H-decorated V_O near the interface of SiO2 on Si0.75Ge0.25(001) strained to match Si, within non-crystalline SiO2, 0.4 Å from interface no. 1 | HISS (remark: one site in one model; shallow levels aren't counted; its depth differs with its charge) | charge state with minimum formation energy at the Si0.75Ge0.25 VBM 1 e | most stable defect charge when the Fermi energy is at the bottom of the Si0.75Ge0.25 conduction band 0.00 e